Computed values

CrAg3Te4 [P-43m, #215]; DFT (LDA); net magnetic moment μ 0.14 μB per atom
NaRhF6 [R-3], -1.6% biaxial strain in the (0001) plane; DFT-r2SCAN; net magnetic moment μ 0.25 μB per atom
NiFeSe2 [P-4m2, #115]; r2SCAN+rVV10 (remark: not the ground state); net magnetic moment μ 0.85 μB per atom
Ta2Fe2Ir3Rh [Fmmm, #69]; HLE17; net magnetic moment μ 0.66 μB per atom